Computed values

aminated monoclinic HfO2(001), with 3.8 bridging NH2 and 3.8 bridging OH per nm², Mo(CO)6 adsorbed, 1.06 nm² cell, gas at 10 Pa by transition-state theory on optB88-vdW//r²SCAN+rVV10 (remark: not checked against measurements; the slab has a lower form) → log10 θ_mol,eq (fractional, non-reactive) at 250 °C -7.5
W(110) (clean surface), reaction [C4H9S]* + TaCl5 → Cl* + [C4H9S]TaCl4 at a full inhibitor layer of butanethiol (bound by BuSH → C4H9S* + ½ H2; 6.1 per nm²), at a gas pressure of 10 Pa, in a 1.48 nm² simulation cell by transition-state theory on rev-vdW-DF2//r²SCAN+rVV10 (remark: not checked against measurements; from a constrained structure, not a true saddle; with estimated vibrations) → Arrhenius activation energy at 400 °C, relative to the adsorbed state 3.66 eV, lg(k/s⁻¹) for the reaction starting from the adsorbed state, 400 °C -15.3, log10 of the reaction probability per impingement at T = 400 °C -28.6